clean GaN(10-10) slab, Si atom (bonded to 3 H and N) of intact adsorbed SiH3(NiPr2), at a coverage of 1.01/nm² | HSE06 ΔSCF on r²SCAN+rVV10 geometries (remark: its lab check passed, but had no case like this; at best metastable, as a reacted form is lower) | binding energy Eb of the silicon 2p3/2 level with respect to the vacuum level of the surface without adsorbates (calibrated to one measured line): 106.71 eV
Si0.5Ge0.5(100)-(2×1) slab whose dimer atoms each carry one Cl, surface Si atom (bonded to Cl and Ge, and to F and Cl of the adsorbate; 0.1 Å above the adsorbate-free surface's top heavy atom) beside reacted ClF3 (split into Cl (on Si) and 3 × F (on Si)), at a coverage of 0.82/nm² | HSE06 ΔSCF on r²SCAN+rVV10 geometries (remark: one random arrangement of the alloy; other products may be lower) | binding energy Eb of the silicon 2p3/2 level with respect to the vacuum level of the surface without adsorbates (calibrated to one measured line): 108.26 eV | ΔBE(Si 2p3/2) vs. the substrate peak: 2.83 eV
bare β-Si3N4(0001), surface Si atom (bonded to H and 3 N; 0.2 Å below the adsorbate-free surface's top heavy atom; one of 2 alike) beside reacted Si2H6 (split into SiH2 (on N and Si), H (on Si) and SiH3 (on N and Si)), coverage 0.67 per nm² | PBEsol ΔSCF on r²SCAN+rVV10 geometries (remark: its lab check passed, but had no case like this; the surface is metastable, as it has a lower form; other products may be lower) | binding energy Eb of the silicon 2p3/2 level with respect to the vacuum level of the surface without adsorbates (calibrated to one measured line): 106.84 eV | ΔBE(Si 2p3/2) vs. the substrate peak: 0.12 eV
Si(100)-(2×1):H,OH with one of each on every dimer and all OH along the same edge of the row, surface Si atom (bonded to O and 2 Si, and to O of the adsorbate; 1.4 Å below the adsorbate-free surface's top heavy atom) beside reacted SOCl2 (split into Cl2S (with no bond to the surface) and O (on Si)), at a coverage of 0.85/nm² | PBEsol ΔSCF on r²SCAN+rVV10 geometries (remark: its lab check passed, but had no case like this; the surface is metastable, as it has a lower form; other products may be lower) | binding energy Eb of the silicon 2p3/2 level with respect to the vacuum level of the surface without adsorbates (calibrated to one measured line): 105.20 eV | ΔBE(Si 2p3/2) vs. the substrate peak: 1.49 eV
uncovered, distorted (100) face of TaN in its cubic phase, Si atom (bonded to 4 F, and to N and Ta of the surface) of intact adsorbed SiF4, at a coverage of 0.65/nm² | RPBE ΔSCF on r²SCAN+rVV10 geometries (remark: its lab check passed, but had no case like this; the thin slab distorts; the surface is metastable, as it has a lower form; partly dissociated, with a bond stretched by over 18%; the slab is probably too thin, so it may be 0.4 eV off) | BE(Si 2p3/2) relative to the Fermi edge with single-line experimental calibration: 102.50 eV
clean monoclinic ZrO2(-111) surface, Si atom (bonded to 3 H and Si) of intact adsorbed Si2H6, at a coverage of 0.75/nm² | HSE06 ΔSCF on r²SCAN+rVV10 geometries (remark: its lab check passed, but had no case like this; at best metastable, as a reacted form is lower) | binding energy Eb of the silicon 2p3/2 level with respect to the vacuum level of the surface without adsorbates (calibrated to one measured line): 104.74 eV
clean InAs(110) slab, Si atom (in SiH3; bonded to 3 H, and to As of the surface) of the adsorbed product of the step SiH3(NiPr2) → SiH3* + NiPr2*, at a coverage of 0.64/nm² | PBEsol ΔSCF on r²SCAN+rVV10 geometries (remark: its lab check passed, but had no case like this; the product may have lower forms) | binding energy Eb of the silicon 2p3/2 level with respect to the vacuum level of the surface without adsorbates (calibrated to one measured line): 105.15 eV
adsorbate-free Ge(100) with buckled Ge-Ge dimers in a p(2×2) arrangement, Si atom (bonded to H and 3 N) of intact adsorbed SiH(NMe2)3, at a coverage of 0.78/nm² | HSE06 ΔSCF on r²SCAN+rVV10 geometries (remark: its lab check passed, but had no case like this) | binding energy Eb of the silicon 2p3/2 level with respect to the vacuum level of the surface without adsorbates (calibrated to one measured line): 107.46 eV
pristine NiSi(010) in the Pnma setting with b as the smallest lattice parameter, surface Si atom (bonded to 6 Ni, and to Hf of the adsorbate; 1.4 Å below the adsorbate-free surface's top heavy atom) beside reacted HfI4 (split into HfI2 (on Ni and Si), I (on Ni) and I (on Si)), at a coverage of 0.89/nm² | RPBE ΔSCF on r²SCAN+rVV10 geometries (remark: its lab check passed, but had no case like this; the thin slab distorts; the surface is metastable, as it has a lower form; other products may be lower) | BE(Si 2p3/2) relative to the Fermi edge with single-line experimental calibration: 99.61 eV | ΔBE(Si 2p3/2) vs. the substrate peak: -0.07 eV
clean monoclinic HfO2(-111) surface, Si atom (bonded to 3 H and N, and to O of the surface) of intact adsorbed SiH3(NiPr2), at a coverage of 0.76/nm² | PBEsol ΔSCF on r²SCAN+rVV10 geometries (remark: its lab check passed, but had no case like this; at best metastable, as a reacted form is lower) | binding energy Eb of the silicon 2p3/2 level with respect to the vacuum level of the surface without adsorbates (calibrated to one measured line): 105.64 eV
Ru(0001), with a full layer of H in fcc hollows, Si atom (in C8H22N2Si; bonded to H and 2 N, and to 2 Ru of the surface) of reacted SiH2(NHtBu)2 (turned into C8H23N2Si (with H from the slab, on Ru)), coverage 0.63 per nm² | r²SCAN ΔSCF on r²SCAN+rVV10 geometries (remark: its lab check passed, but had no case like this; other products may be lower) | BE(Si 2p3/2) relative to the Fermi edge with single-line experimental calibration: 101.26 eV
clean Si-Co-Si trilayer-terminated CoSi2(111), surface Si atom (bonded to 4 Co and 2 Si, and to Ti of the adsorbate; 1.4 Å below the adsorbate-free surface's top heavy atom) beside reacted TiI4 (split into I3Ti (on Co and Si) and I (on Co and Si)), at a coverage of 0.91/nm² | PBEsol ΔSCF on r²SCAN+rVV10 geometries (remark: its lab check passed, but had no case like this; other products may be lower) | BE(Si 2p3/2) relative to the Fermi edge with single-line experimental calibration: 99.82 eV | ΔBE(Si 2p3/2) vs. the substrate peak: 0.24 eV
clean hexagonal La2O3(0001), Si atom (bonded to 3 C and Cl) of intact adsorbed SiMe3Cl, at a coverage of 0.83/nm² | HSE06 ΔSCF on r²SCAN+rVV10 geometries (remark: its lab check passed, but had no case like this; at best metastable, as a reacted form is lower; a little less sure, as it converged slowly) | binding energy Eb of the silicon 2p3/2 level with respect to the vacuum level of the surface without adsorbates (calibrated to one measured line): 106.50 eV
SiO2(101) (α-cristobalite, OSiMe3: 2.4 nm⁻², OH: 2.4 nm⁻²), Si atom (bonded to 2 H, and to O of the surface) of intact adsorbed SiH2, at a coverage of 0.61/nm² | r²SCAN ΔSCF on r²SCAN+rVV10 geometries (remark: its lab check passed, but had no case like this; one of several forms of this termination; at best metastable, as a reacted form is lower) | binding energy Eb of the silicon 2p3/2 level with respect to the vacuum level of the surface without adsorbates (calibrated to one measured line): 105.06 eV | ΔBE(Si 2p3/2) vs. the substrate peak: -2.78 eV | Si 2p3/2 initial-state shift vs. the substrate line: -2.36 eV | relaxation contribution to the Si 2p3/2 chemical shift with respect to the substrate peak: -0.42 eV